Task: estimate the GGA-PBEsol result for random substitution of silicon by chlorine in titanium disilicide (Fddd) (2.9 per 100 lattice sites, or 4% of the Si sites).
Answer: typical Cl–Cl NN distance 4.85 Å, typical distance d(Cl–Ti) to the closest Ti atom 2.47 Å, typical distance d(Cl–Si) to the closest Si atom 2.70 Å, typical Ti–Ti NN distance 3.16 Å, typical distance d(Ti–Si) to the closest Si atom 2.53 Å and typical Si–Si NN distance 2.50 Å